1. amorphous InGaZnO4 quenched at 270 K/ps, In atom (bonded to 4 O at 2.04 to 2.08 Å), sample 5, generated by quenching, no defect introduced: LAK on r2SCAN geometries (remark: such values missed their lab check, which had only other elements; a learned potential made the glass) ¹¹⁵In quadrupolar coupling constant C_Q -279 MHz